Simulation summary

## Nb11Pd9Te4 (C2/m, No. 12)
r²SCAN results
shear modulus: 27 GPa
Young's modulus: 67 GPa

## LiVO2(OH)2 (P1), scheme: MBD-FI, parts: layers
HSE06+MBD-FI (on r2SCAN+rVV10's structures) results
remark: unreliable with an alkali metal
exfoliation energy in HSE06+MBD-FI: 49.1 meV/Å²

## K2Bi2Ti3O10 (Aea2, No. 41)
r2SCAN+rVV10, without spin-orbit coupling, averaged at 300 K, over all directions results
mean hole mass: 5.65 mₑ

## AgIn7Ga24O48 (P1, No. 1)
HSE06 results
magnetic moment: 0.00 μB per atom